Ni2In-type Mn2Sn [P63/mmc]
functional: revTPSS
remark: doubtful
average DOS within approximately ±0.2 eV of the Fermi level: 0.540 states/eV per atom